Simulation summary

- tin telluride (SnTe3) in P4/nmm, no. 129, (100) surface, film thickness 8.8 Å: GGA-PBEsol (remark: doubtful) density of states within about 0.2 eV of the Fermi level 0.405 states/eV per atom
- Hf2BN in Cmcm, (001) surface, 9.5 Å film: HSE density of states within about 0.2 eV of the Fermi level 0.350 states/eV per atom